With r2SCAN, we obtain for orthorhombic SrNb2O6 in Amm2, orthorhombic an energy of formation of -3.08 eV per atom.
Calculations on triclinic CoAgSnGe2 in P1, triclinic with r2SCAN yield an energy of formation of 0.05 eV per atom.
Calculations on CoAl2Se4 in P-42c with r2SCAN+rVV10 yield an energy of formation of -0.79 eV per atom.
With r2SCAN+U, we obtain for orthorhombic NiTeO4 in P21212, orthorhombic an energy of formation of -1.15 eV per atom.